isolated Zn adatom on clean m-HfO₂(1̄11); transition-state theory on rev-vdW-DF2 with r2SCAN+rVV10's prefactor (remark: the same calculation in r2SCAN+rVV10 missed its lab check on barriers; the search for paths was incomplete; only a scale, as the barrier is under 3 kT); rate per path of hopping in the second easiest direction (250 °C) 1.3e+12 s⁻¹; rate per path of hopping in the second easiest direction (400 °C) 2.5e+12 s⁻¹
Fe (space group Im-3m), cleavage through a sheet of P on Fe sites in the (100) plane, 3.22 P per nm² or 1 per 4 primitive cells of the plane, neutral cell, cut between atomic planes 1.39 Å apart; r2SCAN+rVV10 on rescaled PBEsol geometries (remark: not checked against measurements); peak traction (in rigid separation, estimated at PBEsol's peak opening) 31.0 GPa
zinc-blende GaAs, defect pair of S replacing As and Sn replacing Ga, charge 0, C3v symmetry, local vibrational mode: the only one, 2-fold degenerate; PBEsol at r2SCAN's lattice (remark: the structure may be metastable in r2SCAN); harmonic wavenumber (64-site cell, one k-point) 306 cm-1
amorphous SiO₂ surface at a coverage of 4.1 OH per nm², Nb atom (in Cl3Nb; bonded to 3 Cl, and to 2 O of the surface) of the adsorbed product of the step O-H* + O-NbCl4* → (O)2NbCl3* + HCl (earlier: NbCl5 binds at O-H and loses Cl as HCl), coverage = 0.69/nm2; HSE06 ΔSCF on r2SCAN+rVV10 geometries (remark: its lab check passed, but had no case like this; one small patch, and a learned potential made the glass; the surface is metastable, as it has a lower form; its calibration, in a metal, may not carry over; the product may have lower forms; less sure, as electrons probably drifted into a level that the hole pulls down; less sure for a transition metal in a compound); core-level Nb 3d5/2 binding energy (from the vacuum level of the adsorbate-free surface, calibrated to one measured line) 214.25 eV
CrO₂Cl₂(g) + HN(CH₃)₂(g) → CrO₂(N(CH₃)₂)Cl(g) + HCl(g); ωB97M-V//ωB97X-D3(BJ); Eckart tunneling factor at the highest transition state (100 °C) 1.2; Eckart tunneling factor at the highest transition state (200 °C) 1.1; Eckart tunneling factor at the highest transition state (300 °C) 1.1; Eckart tunneling factor at the highest transition state (400 °C) 1.1
amorphous Ta36Ti24N40, melt-quenched; PBEsol (remark: one sample is partly crystalline; a learned potential made the glass); shortest distance from Ti to the nearest Ti 2.57 Å; shortest distance from Ti to the nearest Ta 2.56 Å; shortest distance from Ti to the nearest N 1.88 Å; shortest distance from Ta to the nearest Ta 2.59 Å; shortest distance from Ta to the nearest N 1.96 Å; shortest distance from N to the nearest N 2.45 Å
gas-phase reaction Nb(NH₂)F₄ + NH₃ → Nb(NH₂)₂F₃ + HF; CCSD(T)//ωB97X-D3(BJ) (remark: the same calculation in ωB97M-V missed its lab check on activation energies; the saddle lies below the separated products; its basis overbinds saddles with such heavy atoms, so the barrier is probably too low); activation enthalpy at 298 K (from separated reactants, singlet path) 50.4 kJ/mol
reaction Si2Cl6* → SiCl2SiCl3* + Cl* on Si-terminated C54-TiSi2(111) precovered with 3.3 (Cp) per nm², 1.82 nm² of surface per periodic cell; harmonic transition-state theory on RPBE//rev-vdW-DF2 (remark: the barrier may be too high, as the path starts above the reactants' lowest state; the barrier may be too low, as DFT didn't follow the whole path; may be too fast, as any rise to the separated fragments isn't counted); log10 of the reaction probability per collision from the gas (300 °C, if the layer doesn't block it) -26.8
chlorinated α-Al2O3(0001), with 5.1 terminal Cl and 5.1 bridging OH per nm², etch step *AlCl + HCl(g) → *AlCl-Cl + H (on 1 O) (HCl splitting its H-Cl bond), 1.37 nm² cell; r2SCAN+rVV10; Al-Cl distance at the transition state (a bond that the reaction forms) 2.77 Å; Cl-H distance at the transition state (a bond that the reaction breaks) 1.48 Å; lower bound on the transition state's imaginary frequency 586 cm-1
Ni dopant at the fcc-Cu Σ7(111) twist GB, one solute per 1.16 nm² of boundary area; PBEsol (remark: only its sign in r2SCAN was checked against measurements); Rice-Wang change in the work of separation per solute atom (negative if embrittling) (solute at its most stable site on either fracture surface) 0.01 eV
amorphous multicomponent oxide with In, Ga and Zn cations in a mole ratio of 1:1:4, Zn atom (bonded to 4 O; 3.25 Å from the defect) at interstitial H (charge +1; as a hydroxyl; nearest metals Zn at 2.4 Å, In at 2.5 Å, Zn at 2.5 Å, In at 2.6 Å and Zn at 2.7 Å); HSE06 on r2SCAN geometries (remark: such values missed their lab check; a learned potential made the glass; includes a lasting rearrangement of the glass); quadrupole coupling C_Q of ⁶⁷Zn 36.7 MHz
SiC (space group P6₃mc, hexagonal), interstitial hydrogen atom at a (0001) fault with stacking sequence (4,1), 4H, Zhdanov sequence towards the Si face, q = +1; r2SCAN (VASP) (remark: not checked against measurements; uncertain by about 0.005 eV from the potential step across the fault); segregation energy (on the lowest site near the fault's middle, negative if bound, from the side of the polar fault on which the guest's energy is lower) 0.003 eV
amorphous In-Ga-Zn oxide (In:Ga:Zn = 2:3:1), H atom (neighbours Ga at 1.53 Å (which has 3 O), Ga at 2.10 Å (5 O); nearest O at 2.30 and 2.45 Å) at an O vacancy with one H 3.9 Å away (charge -1; as H on metal; the missing O was bonded to 1 In, 2 Ga and 1 Zn; the metals nearest to the vacant site are Zn at 1.5 Å, Ga at 1.8 Å, Ga at 2.1 Å, Zn at 2.6 Å and In at 3.6 Å); r2SCAN (remark: such values missed their lab check, which had only other elements; a learned potential made the glass; metals trap two of the electrons, and in HSE06 such forms are almost never as stable as charge +1); quadrupole coupling C_Q of ²H 0.089 MHz; field-gradient asymmetry η 0.23
a-InGaO (In:Ga = 1:5), In atom (bonded to 5 O; 3.45 Å from the defect) at an O vacancy (charge 0; the missing O was bonded to 3 Ga; nearest metals Ga at 1.5 Å, Ga at 1.6 Å, Ga at 2.3 Å, In at 3.5 Å and Ga at 3.7 Å); HSE06 on r2SCAN geometries (remark: such values missed their lab check, which had only other elements; a learned potential made the glass); quadrupole coupling C_Q of ¹¹⁵In 245 MHz
Si(110) terminated with one H per outermost Si atom, etch step (*Si)(*SiH)SiBr2 + Br(g) → Si-Br-Si, with the radical bridging the two atoms whose bond has parted (Br• breaking the Si-Si chain bond; once the site has reacted with 1 HBr), simulation cell with a 1.25 nm² cross-section parallel to the surface; r2SCAN+rVV10 (remark: other bonds change too; without the halogen atom's spin-orbit coupling); zero-point correction to the reaction energy (from the separated reactants to the product) 0.00 eV
Al (space group Fm3̄m, cubic), P interstitial defect, p(PH₃) = p(H₂) = 1 bar, assuming no compound formation; r2SCAN (remark: not checked against measurements); log10 of the solubility in P atoms per host atom (100 °C) -33.2; log10 of the solubility in P atoms per host atom (400 °C) -17.6; log10 of the solubility in P atoms per host atom (800 °C) -10.3
gas-phase protolysis NbCp(CO)4 + CH3OH → Nb(CH3O)(CO)4 + CpH; PBE0-D3(BJ)//ωB97X-D3(BJ) (remark: the same calculation in ωB97M-V missed its lab check on transition metals' reaction enthalpies); reaction enthalpy at 298 K 130.7 kJ/mol
amorphous Ga2O3, reaction Ga-O + HF → Ga-F + H-O of one molecule with one Ga-O bond, at one 1.84 Å bond picked as typical, with the attacked Ga bonded to 5 O, and the leaving O to 3 Ga at angles of 99° and 129° to the bond, with the molecule beside it, before it reacts; r2SCAN+rVV10 (remark: a learned potential made the glass; other bonds change too); distance from the attacked Ga to the leaving O 1.84 Å; distance from the attacked Ga to the molecule's F 2.82 Å; distance from the molecule's F to the transferred H 1.01 Å; distance from the leaving O to the transferred H 3.89 Å
2H-WS₂, defect pair of Ta replacing W and a H interstitial defect, 2H polytype, at the measured lattice, charge 0, atom: S with 2 W at 2.41 Å and 1 Ta at 2.42 Å, 2.4 Å from the defect; HSE06 ΔSCF on r2SCAN geometries (remark: such values missed their lab check, which had only other elements); core-level S 2p binding-energy shift (relative to the perfect crystal) -0.26 eV
C (space group Fd-3m), Tc on C's site, charge 0, spin 1/2, about D2d symmetry, nucleus: C with 4 C at 1.50 to 1.56 Å, 2.59 Å from the atom with the most spin, mean of 8 alike; HSE06; principal ¹³C hyperfine value (smallest in size) 7.02 MHz; principal ¹³C hyperfine value (middle in size) 7.34 MHz; principal ¹³C hyperfine value (largest in size) 11.4 MHz; core-polarization part of the isotropic ¹³C hyperfine coupling -0.59 MHz
a-GaZnO (Ga:Zn = 1:1), O atom (bonded to 2 Ga and 2 Zn; to 2 Ga and 1 Zn without the defect; 2.91 Å from the defect) at an O vacancy holding two H (charge +2; as one H on metal and a hydroxyl; the missing O was bonded to 2 Ga and 1 Zn; nearest metals Ga at 1.5 Å, Zn at 2.4 Å, Ga at 2.5 Å, Zn at 3.1 Å and Zn at 3.3 Å); r2SCAN (remark: such values missed their lab check; a learned potential made the glass); quadrupole coupling C_Q of ¹⁷O -2.88 MHz; field-gradient asymmetry η 0.84
SiH(NMe2)3 adsorbed on GaN(0001), with OH on three in four of the top Ga atoms and H2O on the rest, coverage 0.95 per nm², intact; r2SCAN+rVV10 (remark: the slab has an unscreened polarization field; the surface is metastable, as it has a lower form); shortest hydrogen bond (O-H···N, from the surface's H to the acceptor) 2.31 Å; largest change in C-H bond length on adsorption -0.011 Å
Ti2AlC (space group P63/mmc), He trapped at a vacancy of Ti, He next to 3 Ti, one Al atom moved from its own site to a site of Ti; r2SCAN+rVV10 on rescaled r2SCAN geometries (remark: not checked against measurements; the lone vacancy reconstructs, with one Al atom moved from its own site to a site of Ti); binding energy of interstitial He to the vacancy (positive if they attract, without zero-point energy) 1.88 eV; binding energy of interstitial He to the vacancy (positive if they attract, with zero-point energy from r2SCAN) 1.89 eV
monoclinic HfO₂, space group P21/c, doped with magnesium (3.12% of cation sites) and containing 1.56% compensating oxygen vacancies, epitaxially strained to the (001) plane of the polar phase at +2% biaxial strain, in its own lowest-energy orientation, single Hf₃₁MgO₆₃ SQS; r2SCAN+rVV10 (remark: not checked against measurements); energy relative to the polar Pca21 film -77.5 meV per formula unit